First-principles data

ordered Hf0.5Zr0.5O2 in Pc, #7, point defect W_{Hf}, N↑ − N↓ equivalent to 1 μB at q = -5 and 0 μB at q = -6
functional: HISS
remark: one charge is never the lowest (negative U); the same atoms are lower as another defect; an unsure charge correction; the host itself traps this carrier about as well; this method missed its lab check
E(5-/6-) - E_VBM: 6.36 eV
E_CBM - E(5-/6-): 0.14 eV

α-quartz silicon dioxide in P3221, #154, As_{Si}–H_{i}, N↑ − N↓ equivalent to 0 μB at q = 0 and 1 μB at q = -1
functional: HSE
remark: it has rearranged away from the named sites; one charge is never the lowest (negative U)
E(0/-) - E_VBM: 7.14 eV
E_CBM - E(0/-): 0.68 eV

B on Sn's site in free-standing monolayer 1T-SnS2
functional: rev-vdW-DF2
remark: the same atoms are lower as another defect; such values missed their lab check
E(2+/+) - E_VBM: -0.35 eV
E_CBM - E(2+/+): 1.83 eV
(+2/+1) transition level referenced to vacuum: -7.29 eV

silicon, point defect Zn_{i}, minimum-energy configuration at every charge state
functional: r²SCAN
E(2+/+) - E_VBM: 0.00 eV
pressure dependence of the (+2/+1) level above EV, d(ET − EV)/dP: -2 meV/GPa
pressure coefficient of the energy separation from the (+2/+1) level up to the CBM: -15 meV/GPa

magnesia, point defect Zn_{i}
functional: G0W0@r2SCAN + r2SCAN relaxation energies
remark: a lower state may be missing; the host's gap may be too narrow; not converged with the cell's size; not checked against measurements
E(2+/+) - E_VBM: 5.96 eV
E(+/0) - E_VBM: 6.21 eV

Si interstitial within a freestanding 2H-WS2 monolayer
functional: r2SCAN+rVV10
remark: the same atoms are lower as another defect; such values missed their lab check
E(+/0) - E_VBM: 0.28 eV
E_CBM - E(+/0): 1.69 eV
(+1/0) transition level referenced to vacuum: -5.67 eV
E(0/-) - E_VBM: 2.03 eV
E_CBM - E(0/-): -0.05 eV
(0/-1) transition level referenced to vacuum: -3.93 eV

α-aluminum oxide, point defect As_{Al}
functional: HSE
remark: the host's gap may be too narrow
E(2-/4-) - E_VBM: 7.45 eV
E_CBM - E(2-/4-): 0.66 eV

ordered InAs0.25P0.75 in P-43m, #215, point defect Ru_{i}, atomically ordered alloy
functional: DD-RSH-CAM
remark: a lower state may be missing; less sure for a partly filled d or f shell; a charge may not be stable; this method missed its lab check
E(2+/+) - E_VBM: 0.22 eV
E_CBM - E(2+/+): 0.95 eV

corundum-type gallium(III) oxide, point defect Fe_{Ga}
functional: r2SCAN with HSE06 band edges
remark: less sure for a partly filled d or f shell; a charge may not be stable; the host's gap may be too narrow; this method missed its lab check
E(2+/+) - E_VBM: 1.49 eV
E_CBM - E(2+/+): 3.15 eV
E(+/0) - E_VBM: 1.60 eV
E_CBM - E(+/0): 3.04 eV

Mg substitutional at the Ga site of freestanding single-layer GaSe
functional: r2SCAN+rVV10
remark: such values missed their lab check
E(+/0) - E_VBM: 0.10 eV
E_CBM - E(+/0): 2.49 eV
(+1/0) transition level referenced to vacuum: -5.98 eV
E(0/-) - E_VBM: 0.92 eV
E_CBM - E(0/-): 1.67 eV
(0/-1) transition level referenced to vacuum: -5.16 eV

interstitial Hf inside the layer in free-standing monolayer 1T-HfS2
functional: HSE
remark: the same atoms are lower as another defect; such values missed their lab check
E(+/0) - E_VBM: 1.84 eV
E_CBM - E(+/0): 0.35 eV
(+1/0) transition level referenced to vacuum: -5.22 eV

C-type yttria, point defect Ga_{Y}, at the 8a Wyckoff position with 6 O nearest neighbours, average distance 2.28 Å
functional: DD-RSH-CAM
remark: the host's gap may be too wide
E(4+/3+) - E_VBM: 0.94 eV
E_CBM - E(4+/3+): 6.14 eV
E(0/2-) - E_VBM: 5.75 eV
E_CBM - E(0/2-): 1.34 eV

aluminum nitride, point defect Sr_{Al}, minimum-energy configuration at every charge state
functional: r²SCAN
remark: not checked against measurements
E(0/-) - E_VBM: 0.87 eV
pressure dependence of the (0/-1) level above EV, d(ET − EV)/dP: 4 meV/GPa
pressure coefficient of the energy separation from the (0/-1) level up to the CBM: 38 meV/GPa

rhombohedral YOF in R-3m, H on F's site
functional: DD-RSH-CAM
remark: a charge may not be stable; the carriers may be the host's own; the host's gap may be too wide
E(0/-) - E_VBM: 7.45 eV
E_CBM - E(0/-): 1.07 eV
E(-/2-) - E_VBM: 7.61 eV
E_CBM - E(-/2-): 0.91 eV

sinoite (disilicon dinitride oxide), point defect Li_{Si}
functional: r2SCAN with HSE06 band edges
remark: a charge may not be stable; the host's gap may be too narrow; the carriers probably lie mostly on the host's atoms
E(0/-) - E_VBM: 1.71 eV
E_CBM - E(0/-): 4.90 eV

monoclinic HfO2 in P21/c, interstitial Cu, net spin 1 μB at charge +2 and 0 μB at charge +1
functional: HSE
E(2+/+) - E_VBM: 2.44 eV
E_CBM - E(2+/+): 3.28 eV

rhombohedral perovskite LAO, point defect Ti_{i}
functional: DD-RSH-CAM
remark: a lower state may be missing; the guest may have taken a host atom's site; less sure for a partly filled d or f shell; r2SCAN misplaces the host's 4f levels; the host's gap may be too wide; this method missed its lab check
E(4+/2+) - E_VBM: 3.88 eV
E_CBM - E(4+/2+): 2.50 eV

single O vacancy in a freestanding BiOCl monolayer
functional: r2SCAN+rVV10 with spin–orbit coupling
remark: one charge is never the lowest in HSE06 (negative U); such values missed their lab check
E(0/-) - E_VBM: 2.87 eV
E_CBM - E(0/-): -0.02 eV
(0/-1) transition level referenced to vacuum: -4.87 eV
E(-/2-) - E_VBM: 2.87 eV
E_CBM - E(-/2-): -0.02 eV
(-1/-2) transition level referenced to vacuum: -4.87 eV

In3AlAs4 in P-43m, O on As's site, an ordered alloy
functional: DD-RSH-CAM
remark: spin-orbit coupling matters here, and is left out; this method missed its lab check
E(+/-) - E_VBM: 0.77 eV
E_CBM - E(+/-): 0.39 eV

beta-silicon nitride, point defect Sn_{Si}
functional: HSE
remark: the host's gap may be too narrow
E(0/2-) - E_VBM: 4.27 eV
E_CBM - E(0/2-): 1.49 eV

β-molybdenum disilicide, point defect P_{i}
functional: HSE06 + a hydrogenic model with r2SCAN's band mass
remark: an unsure finite-size correction; a lower state may be missing; this method missed its lab check
E(0/-) - E_VBM: 0.00 eV
E_CBM - E(0/-): 0.54 eV

an extra Bi atom in amorphous Al2O3, mean over cells' lowest sites
functional: PBEsol on r2SCAN geometries
remark: not checked against measurements; a learned potential made the glass
E(3+/+) - E_VBM: 1.64 eV
E(+/-) - E_VBM: 2.70 eV

interstitial K in a-C:H (36 at.% H), lowest-energy site per supercell, averaged over supercells
functional: HSE06 on r2SCAN geometries
remark: not checked against measurements; the glass is a bond-switching model; charge or spin leaves the guest in some cells
E(+/0) - E_VBM: 2.20 eV

beta-silicon carbide, point defect Ge_{C}
functional: HSE
E(+/0) - E_VBM: 0.43 eV
E_CBM - E(+/0): 1.79 eV